At the ωB97M(2)//PBE0-D3(BJ) level, the gas-phase reaction Zr2Cl8 → 2 ZrCl4 (remark: not checked against measurements) shows a reaction enthalpy for dissociation at 298 K of 45.3 kJ mol⁻¹.